Simulation summary

r2SCAN+rVV10 predicts that In4AsP3 [Amm2, no. 38] has an electron effective mass of 0.07 m0. r²SCAN gives BaPuO4 [Pbcm, no. 57] an electron effective mass of 5.70 m0.